Calculated properties

Crystal	Symmetry	Method	Remark	Volume [Å³/atom]
rhombohedral Lu2VNiO6	R-3, rhombohedral	GGA-PBEsol	doubtful	11